First-principles data

At the r2SCAN level, orthorhombic VCoSi(001) surface (space group Pnma) (13.5 Å thick layer) shows an E_vac − E_F of 4.3 eV.

According to HSE06+D3(BJ), an ultrathin sheet of tetragonal V₃S₂ (space group I4/mmm) (3L) has an E_vac − E_F of 4.3 eV.

According to r2SCAN, a slab cut parallel to the (010) plane of WIrRh (~9 Å thick, indexed on the ordered crystal's axes) has an E_vac − E_F of 5.1 eV.

According to HSE03, monoclinic CoCrP₂(001) surface (space group P2₁/m) (11.6 Å thick layer) (remark: doubtful: the cells may be in different spin or electronic states, so their differences needn't come from the stated change) has an E_vac − E_F of 5.5 eV.

According to PBEsol, trigonal Zr₂Pd₃NiAl₂(11-20) surface (space group P3m1) (6.3 Å thick layer) has an E_vac − E_F of 4.4 eV.

According to r2SCAN+rVV10, hexagonal Mn₆Ge₂P(10-10) surface (space group P-62m) (21.9 Å thick layer) has an E_vac − E_F of 4.3 eV.

At the HSE06 level, hexagonal HfMoSi(10-10) surface (space group P-62m) (6.1 Å thick layer) shows an E_vac − E_F of 4.0 eV.

According to PBEsol, the (101) surface of Zr5AlPb2 (space group I4/mcm) (7.4 Å film) has an E_vac − E_F of 3.6 eV.

At the r2SCAN level, tetragonal Mg₂Pd₃Zn(110) surface (space group P4/mmm) (6.3 Å thick layer) shows an E_vac − E_F of 4.2 eV.

According to r2SCAN, a (10-10) film of Sc3RuPt2 (about 12 Å thick ({211} on the underlying cubic axes)) has an E_vac − E_F of 3.5 eV.

At the PBEsol level, cubic HfAuCuZn(110) surface (space group F-43m) (8.9 Å thick layer) shows an E_vac − E_F of 4.5 eV.

According to PBEsol, orthorhombic TiTaW₂(010) surface (space group Imm2) (9.0 Å thick layer) has an E_vac − E_F of 4.8 eV.

According to r2SCAN, a slab cut parallel to the (0001) plane of TaCo₂Ni (≈12-Å-thick layer with the outermost Co substituted by Cu, indices in the ordered crystal's lattice basis) has an E_vac − E_F of 4.7 eV.

At the PBEsol level, orthorhombic Ti₂VSi₂Ge(010) surface (space group Cmmm) (6.4 Å thick layer) shows an E_vac − E_F of 3.8 eV.

According to optB88-vdW, orthorhombic TiV₅(100) surface (space group Cmmm) (8.6 Å thick layer) has an E_vac − E_F of 4.4 eV.

According to HSE06, hexagonal TiNi₂(10-10) surface (space group P6₃/mmc) (12.2 Å thick layer) has an E_vac − E_F of 4.0 eV.

According to HSE06, trigonal Sr₆Pt₂Au(10-11) surface (space group P-31m) (9.5 Å thick layer) has an E_vac − E_F of 2.6 eV.

At the PBEsol level, the (110) surface of Ti5Co3Al2 (space group P4/mmm) (4.0 Å film) shows an E_vac − E_F of 4.1 eV.

At the PBEsol level, orthorhombic La₂Sb(001) surface (space group Pnma) (10.5 Å thick layer) shows an E_vac − E_F of 2.8 eV.

At the HSEsol level, cubic Cs₂BiF₆(111) surface (space group Fm-3m) (21.5 Å thick layer) shows an E_vac − E_F of 5.9 eV.

At the HSE06 level, monoclinic NiAuSn₄(001) surface (space group P2₁/c) (9.9 Å thick layer) shows an E_vac − E_F of 4.4 eV.

According to r2SCAN+SOC, orthorhombic Pd₃S(100) surface (space group Cmcm) (11.0 Å thick layer) has an E_vac − E_F of 4.1 eV.

According to r2SCAN, monoclinic Ag₃Al(100) surface (space group C2/m) (4.0 Å thick layer) (remark: doubtful) has an E_vac − E_F of 4.3 eV.

According to r2SCAN, cubic LiTaRuSi(110) surface (space group F-43m) (6.4 Å thick layer) has an E_vac − E_F of 3.6 eV.